Q: What does transition-state theory on optB88-vdW//r²SCAN+rVV10 give for the reaction O-H* + Mo(NtBu)2(NMe2)2 → O-Mo(NtBu)2(NMe2)* + HNMe2 (Mo(NtBu)2(NMe2)2 = bis(tert-butylimido)bis(dimethylamido)molybdenum) at a full inhibitor layer of acetic acid (bound by AcOH + OH* → C2H3O2* + H2O; 3.4 per nm²), less one molecule per cell, on amorphous SiO2 with 4.1 OH per nm² (1.45 nm² cell, gas at 10 Pa) (remark: not checked against measurements; an unconfirmed saddle; one patch of a glass that a learned potential made; the slab has a lower form; with estimated vibrations)?
A: The Arrhenius activation energy of the reaction from the adsorbed state at 250 °C is 0.02 eV, the log10 of the rate constant from the adsorbed state in s⁻¹ at 250 °C is 12.3, the log k_b (base 10, backward reaction, s⁻¹) at 250 °C is 11.0 and the decadic logarithm of the reaction probability per incident molecule at 250 °C is 0.0.